Simulation summary

transition state for H penetration into the Sc-terminated ScSi(010) surface, axes c < a < b, the most weakly bound atom of an adsorbed layer of 10.3 H atoms/nm² (6 per cell), with the others left on the surface, between its most stable site up to 2.15 Å deep and that 2.15 to 4.3 Å deep by rev-vdW-DF2 -> lower of the two H vibrational frequencies perpendicular to the path (host atoms fixed) 1086 1/cm, higher frequency of the two H modes orthogonal to the reaction coordinate in a rigid host 1590 1/cm
interstitial H beneath the Al-terminated (110) surface of γ-TiAl, indices of the four-atom cell, 1.5 H atoms/nm², most stable site 2.15 to 5 Å deep by rev-vdW-DF2 -> lowest of the three vibrational frequencies of H (host atoms fixed) 275 1/cm, ν_mid(H) (middle of 3 modes, fixed host) 1112 1/cm, frequency ν of the stiffest of the three localized H modes with the host held fixed 1133 1/cm
excess hydrogen atom in a-Ru72B28, in one simulation cell, at the energetically most favorable site, 1.81, 1.88, 1.93 and 2.16 Å from neighboring Ru atoms by r²SCAN (remark: a learned potential made the glass) -> lowest of the three H vibrational frequencies with host atoms fixed 679 1/cm, ν_2 of H (fixed host, ν_1 ≤ ν_2 ≤ ν_3) 845 1/cm, frequency of the highest of three localized H vibrations with the host held fixed 889 1/cm